Calculated properties

Calculations on a Br-on-Te substitution (Br_Te) (site 1 of 3) in a sheet of Pt₄S₂Se₃Te₃ (substituted fraction x = 1/6) with SCAN+rVV10 (remark: doubtful) yield a work function φ of 4.2 eV.

With DFT-HSE06, we obtain for a (110)-oriented film of BaPdGa (~10 Å thick, indexed on the ordered crystal's axes, outermost Ba replaced by Sr) a work function φ of 2.5 eV.

With WC, we obtain for a Ti₅Zn₂Al(100) slab [#139] (9.9 Å slab) a work function φ of 3.3 eV.

With HSE03, we obtain for an Ag₃SiTe₄(010) slab [#31] (7.6 Å slab) a work function φ of 5.5 eV.